DFT results

1. Ge5SiP6 (#8), under uniaxial strain of +1.2% in the [100] direction: LDA (remark: doubtful: the gap is so narrow that the bands may be inverted) hole eff. mass (directional harmonic avg.) 0.286 m0
2. LaRe3Si2 (#191), +2% (0001) biaxial strain: PET-OMAD-S (machine-learned potential) strain energy per atom 14.48 meV/atom, ⟨σ∥⟩ (tension positive) 6.521 GPa
3. VO2 (P42/mnm), on the lattice of NbO2: PBE avg. NN distance rNN 1.950 angstrom, mean bond length between the V site and its 6 nearest neighbours 2.035 angstrom
4. CuIrNiAl (#160): SevenNet-l3i5 (machine-learned potential) elastic stiffness constant C44 36.34 GPa
5. NaLaAsI (#123): PBE bulk modulus B0 38 GPa
6. LaBiAl2O6 (I-42m): r2SCAN lattice parameter along the a axis 5.325 angstrom, cell length c 7.617 angstrom, theoretical density 7.656 g/cc, avg. NN distance rNN 2.021 angstrom
7. ordered Al0.875Ga0.125P0.5As0.5 (#25): GFN1-xTB (tight binding) lowest optical-branch frequency at the BZ center (negative for an imaginary mode) 68.56 1/cm
8. YFe3 (#166), under uniaxial strain of +0.75% in the [0001] direction: r2SCAN average lateral strain -0.188 %